Calculated properties

## orthorhombic NiRhZn3 (space group Cmcm, no. 63)
DFT-r2SCAN results
volume: 13 Å³/atom

## monoclinic AgC3O5N5 (space group P21/c, no. 14)
DFT-r2SCAN results
volume: 13 Å³/atom

## orthorhombic CoRhPt2 (space group Cmmm, no. 65)
DFT-r2SCAN results
volume: 14 Å³/atom

## orthorhombic Ti3Si (space group Cmcm, no. 63)
DFT-r2SCAN results
volume: 16 Å³/atom

## tetragonal SrPtCuGe2 (space group I-4m2, no. 119)
DFT-r2SCAN results
volume: 19 Å³/atom

## triclinic Ce6CrSi2S14 (space group P1, no. 1)
DFT-r2SCAN results
volume: 23 Å³/atom

## tetragonal Mg3ZnIn2 (space group P4/mmm, no. 123)
DFT-r2SCAN results
volume: 21 Å³/atom

## orthorhombic YCo2Si (space group Cmcm, no. 63)
DFT-r2SCAN results
volume: 15 Å³/atom

## CsAl(SeO4)2 (space group P-3)
DFT-r2SCAN results
volume: 16 Å³/atom

## NaBa3MoO6 (space group C2/c)
r²SCAN+U results
volume: 16 Å³/atom

## Li3AgAt4 (space group I-42m)
r²SCAN+rVV10 results
volume: 36 Å³/atom

## orthorhombic TlCuZrF7 (space group Cmcm, no. 63)
DFT-r2SCAN results
volume: 15 Å³/atom

## monoclinic CuZnGa3 (space group C2/m, no. 12)
DFT-r2SCAN results
volume: 16 Å³/atom

## tetragonal NaTlF2 (space group P4/nmm, no. 129)
r²SCAN+rVV10 results
volume: 17 Å³/atom

## tetragonal Ba2Pd5P (space group I4mm, no. 107)
DFT-r2SCAN results
volume: 22 Å³/atom

## orthorhombic Cu4BrCl5 (space group Pmmn, no. 59)
DFT-r2SCAN results
volume: 21 Å³/atom

## monoclinic La2Y5 (space group C2/c, no. 15)
DFT-r2SCAN results
volume: 35 Å³/atom

## monoclinic Hf2Pt4Zn3 (space group C2/m, no. 12)
DFT-r2SCAN results
volume: 16 Å³/atom

## tetragonal Y5Pd2As (space group I4/mcm, no. 140)
DFT-r2SCAN results
volume: 25 Å³/atom

## hexagonal TiCrNi6 (space group P-6m2, no. 187)
DFT-r2SCAN results
volume: 11 Å³/atom

## orthorhombic TlCeZnTe3 (space group Cmcm, no. 63)
r²SCAN+rVV10 results
volume: 33 Å³/atom

## orthorhombic Ti3GaO (space group Cmcm, no. 63)
DFT-r2SCAN results
volume: 13 Å³/atom

## C16H14O2 (space group P21212)
r²SCAN+rVV10 results
volume: 9 Å³/atom

## tetragonal Pd7InBi2P2 (space group I4/mmm, no. 139)
DFT-r2SCAN results
volume: 19 Å³/atom